Pd₃Ba₄ (I-43d) was studied in r²SCAN, where its nearest neighbours (Ba–Pd) equals 3.18 Å.
Within r²SCAN, Co₉ZrMg₂ (R-3m) is found to have a nearest neighbours (Co–Co) of 2.38 Å, a nearest neighbours (Zr–Co) of 2.78 Å and a nearest neighbours (Mg–Co) of 2.79 Å.
SnCuBaSe₃ (P2₁/m) was studied in r²SCAN+rVV10, where its nearest neighbours (Cu–Se) equals 2.42 Å, its nearest neighbours (Sn–Se) equals 2.79 Å and its nearest neighbours (Ba–Se) equals 3.28 Å.
RuIrF6 (R-3) was studied in r²SCAN, where its nearest neighbours (Ru–F) equals 2.00 Å and its nearest neighbours (Ir–F) equals 2.01 Å.
Within r²SCAN, Ir₃Rh₃W₂ (Amm2) is found to have a nearest neighbours (Ir–Ir) of 2.69 Å and a nearest neighbours (W–Rh) of 2.69 Å.
ZrIrPdAl (F-43m) was studied in r²SCAN, where its nearest neighbours (Ir–Al) equals 2.76 Å, its nearest neighbours (Zr–Ir) equals 2.76 Å and its nearest neighbours (Zr–Pd) equals 2.76 Å.
Sc3Ir5Si2 (P4/mbm) was studied in r²SCAN, where its nearest neighbours (Ir–Si) equals 2.37 Å, its nearest neighbours (Sc–Si) equals 2.70 Å and its nearest neighbours (Sc–Ir) equals 2.75 Å.
Within r²SCAN, Ce₂ONS (P3m1) is found to have a nearest neighbours (Ce–N) of 2.30 Å, a nearest neighbours (Ce–O) of 2.34 Å and a nearest neighbours (Ce–S) of 2.98 Å.
Within r²SCAN+rVV10, C₆H₉N₃O₂ (P2₁) is found to have a nearest neighbours (H–N) of 1.04 Å, a nearest neighbours (C–H) of 1.08 Å, a nearest neighbours (C–O) of 1.25 Å, a nearest neighbours (C–N) of 1.32 Å and a nearest neighbours (C–C) of 1.37 Å.
Within r²SCAN+rVV10, NpAgKTe₃ (Cmcm) is found to have a nearest neighbours (Ag–Te) of 2.76 Å, a nearest neighbours (Np–Te) of 3.08 Å and a nearest neighbours (K–Te) of 3.53 Å.
BaIn2PaCl8 (Pmmm) was studied in r²SCAN+rVV10, where its nearest neighbours (Pa–Cl) equals 2.73 Å, its nearest neighbours (In–Cl) equals 3.04 Å and its nearest neighbours (Ba–Cl) equals 3.10 Å.
Within r²SCAN, EuHfO3Cl (C2/m) is found to have a nearest neighbours (Hf–O) of 1.99 Å, a nearest neighbours (Eu–O) of 2.24 Å and a nearest neighbours (Eu–Cl) of 2.88 Å.
Within r²SCAN, Ga₂Zn₃Sr₂ (C2/m) is found to have a nearest neighbours (Zn–Zn) of 2.43 Å, a nearest neighbours (Zn–Ga) of 2.60 Å and a nearest neighbours (Sr–Ga) of 3.33 Å.
Within r²SCAN, Co₂SrB₂ (I4/mmm) is found to have a nearest neighbours (Co–B) of 1.95 Å and a nearest neighbours (Sr–B) of 3.16 Å.
Ag₅CuMg₆ (Cmmm) was studied in r²SCAN, where its nearest neighbours (Mg–Cu) equals 2.77 Å and its nearest neighbours (Mg–Ag) equals 2.81 Å.
Within r²SCAN, Mn₁₂P₅ (I4/m) is found to have a nearest neighbours (Mn–P) of 2.29 Å.